DFT results

## triclinic Cs2Pd(SO4)2 (space group P-1, No. 2)
r2SCAN shifted to the HSE06 gap results
onset of direct absorption at 1 per μm: 3.89 eV
theoretical onset above band gap: 0.07 eV
onset of direct absorption at 10 per μm: 4.00 eV
direct absorption at 589 nm: 0.00 per μm
efficiency of an ideal solar cell 0.5 μm thick by direct absorption: 0.1 %

## triclinic BaBi6O4(AsO4)4 (space group P-1, No. 2)
r2SCAN meta-GGA results
electrons per atom (filled shells, Ba 5p): 5.9
band centre from the valence band top (filled shells, Ba 5p): -9.99 eV
electrons per atom (filled shells, Bi 6s): 1.8
band centre from the valence band top (filled shells, Bi 6s): -7.78 eV
electrons per atom (filled shells, Bi 6p): 1.3
band centre from the valence band top (filled shells, Bi 6p): -3.34 eV

## WRu3 (space group Pmmn)
r2SCAN meta-GGA results
mean Bader charge (W): 0.86 e
mean Bader charge (Ru): -0.29 e

## orthorhombic Ca7VN6 (space group Pbcn, No. 60)
r2SCAN meta-GGA results
electron mass (along a): 4.3 m_e
electron mass (along b): 4.6 m_e
electron mass (along c): 9.4 m_e

## Ge2TeSe (space group Pmc21)
r2SCAN+rVV10 results
distance to the next valence band: 0.00 eV

## tetragonal Pt5Ge2 (space group P4/mmm, No. 123)
r2SCAN meta-GGA results
theoretical band gap: 0.00 eV

## trigonal AcIF2 (space group P-3m1, No. 164)
HSE06 hybrid DFT results
theoretical band gap: 5.40 eV

## tetragonal LaScPd6 (space group P4/mmm, No. 123)
r2SCAN meta-GGA results
mean Bader basin volume (La): 17.9 Å³
mean Bader basin volume (Sc): 10.1 Å³
mean Bader basin volume (Pd): 18.1 Å³

## monoclinic CsAgYCl6 (space group C2, No. 5)
r2SCAN+rVV10 results
magnetic moment: 0.00 μB per atom

## GeSi2As4 (space group I-42m)
HSE06 hybrid DFT results
theoretical least direct gap: 0.99 eV
theoretical band gap with spin-orbit coupling: 0.47 eV

## Sc2PdZn6 (space group C2/m)
r2SCAN meta-GGA results
resistivity times mean free path along worst axis: 20.8 ×10⁻¹⁶ Ω m²

## tetragonal CmSiO4 (space group I4_1/amd, No. 141)
r2SCAN meta-GGA results
sizes of spin moments (with spin-orbit coupling, Cm): 5.77 μB
net spin moment (with spin-orbit coupling): 5.82 μB per formula unit

## triclinic C10H6CrO5 (space group P-1, No. 2)
HSE06 hybrid DFT results
theoretical band gap: 3.37 eV

## orthorhombic Zr2AsPS2 (space group Imm2, No. 44)
r2SCAN meta-GGA results
nearest neighbours (As–P): 2.33 Å
nearest neighbours (Zr–S): 2.61 Å

## orthorhombic KCoNp2S4 (space group Cmcm, No. 63)
r2SCAN meta-GGA results
electron density of states mass: 1.6 m_e
effective density of conduction states at 300 K: 5e+19 per cm³
distance to the next conduction band of its spin: 0.00 eV
hole mass: 3.6 m_e
hole density of states mass: 3.8 m_e
effective density of valence states at 300 K: 1.9e+20 per cm³

## Cs2RbGaBr4 (space group Imma)
r2SCAN+rVV10 results
electron density of states mass: 1.7 m_e
effective density of conduction states at 300 K: 5.5e+19 per cm³
distance to the next conduction band: 0.68 eV
hole mass: 2.9 m_e
hole density of states mass: 4.0 m_e
effective density of valence states at 300 K: 2e+20 per cm³